First-principles data

| Formula | Space group | Case | Functional | Result | measured |
|---|---|---|---|---|---|
| ordered InP0.5Sb0.5 | R-3m, rhombohedral | substitutional Sn on the Sb site, 25% Sn | r²SCAN | D(E) averaged from about 0.4 eV below to about 0.4 eV above EF 0.403 states/eV per atom | - |
| Fe-Ni compound Fe4Ni | Fmmm, orthorhombic | - | PET-OMat-S (machine-learned potential) | heat of formation 0.0 eV per atom | - |
| delta-titanium hydride | Fm-3m, cubic | (111) surface plane, 17.9 Å film | r²SCAN | D(E) averaged from about 0.2 eV below to about 0.2 eV above EF 0.615 states/eV per atom | - |
| AlGaP2 | Cm | - | PET-MAD-S 1.6 (machine-learned potential) | heat of formation -0.6 eV per atom | - |
| C | Fd-3m | (111) surface, 4.1 Å film, hydrogen-capped | GGA-PBEsol | electron affinity (EA) 1.0 eV | - |
| WMo2N3 (tungsten molybdenum nitride) | P-6m2, hexagonal | (11-20) surface plane, 8.5 Å film | GGA-PBE | D(E) averaged from about 0.2 eV below to about 0.2 eV above EF 0.574 states/eV per atom | - |
| Hf2SnZrSi4O16 | Immm, orthorhombic | - | SevenNet-l3i5 (machine-learned potential) | bulk modulus 240 GPa | - |
| Mg2ZnSi2 | P2/c | (001) surface, 13.3 Å film | r²SCAN | calculated bandgap energy 0.0 eV | - |
| wurtzite AlN | P63mc | (10-10) surface, 5.4 Å film | GGA-PBE | VBM depth below vacuum 5.6 eV | AlN (P63mc): ionisation energy = 9.5 eV (air-exposed epitaxial film, unchanged after sputter and anneal, synchrotron ARUPS) |
| InTe (indium monotelluride) | Fm-3m, cubic | neutral missing Te atom, 32-atom cell, In-rich | MACE-MPA-0 (machine-learned potential) | defect formation enthalpy ΔHf 0.5 eV | - |
| Ag-Cu-Sn compound Ag5CuSn2 | Pmm2, orthorhombic | - | PBEsol+D3(BJ) | D(E) averaged from about 0.4 eV below to about 0.4 eV above EF 0.265 states/eV per atom | - |
| Ge2SbGaTe5 | P3m1, trigonal | - | rVV10 | heat of formation -0.1 eV per atom | - |
| FeB-type hafnium monosilicide | - | (100) surface plane, 6.8 Å film | GGA-PBEsol | mean nearest-neighbor separation 2.526 Å; film thickness measured between the outermost atomic centers 5.201 Å; shortest interatomic distance 2.419 Å | - |
| Au3In | Pmmn | (001) surface, 10.2 Å film | GGA-PBE | WF 4.6 eV | - |
| GaAlSb2 | R3m | neutral Sb vacancy (next to 1 Al and 3 Ga), 28-atom cell | GGA-PBE | avg. 1NN radial relaxation around the defect (+ outward, − inward) -0.135 Å; maximum change in position of a host atom 0.653 Å | - |
| Li2SiO3 (lithium metasilicate) | Cmc2_1, orthorhombic | neutral Li-on-Si antisite defect, 48-atom cell | PBEsol+D3 | total magnetic moment per cell 3 μ_B; maximum site-projected spin moment 1.063 μ_B | - |